Calculated properties

GaIn$_7$Se$_8$, neutral selenium-on-indium antisite defect (site 1 of 3) in a sheet, cell size N$_{atoms}$ = 32
functional: r2SCAN
remark: doubtful
valence band maximum below the vacuum level: 6.16 eV

Na5AuBrCl3 (Cm)
functional: HSE06
excess enthalpy over a mechanical mixture of C2/m Na$_5$AuCl$_4$ and C2/m Na$_5$AuBr$_4$: 2.533 meV atom⁻¹

Hf$_3$S$_3$Se$_2$Te (R3), ultrathin sheet, 2-layer-thick film
functional: HSEsol
calculated energy band gap: 1.05 eV

Au (100) (C2/m), 8.9 Å slab
functional: EAM (force field)
surface energy: 1.02 J m-2
observed: Au (Fm-3m): mean surface energy 1.39 J/m² (polycrystal)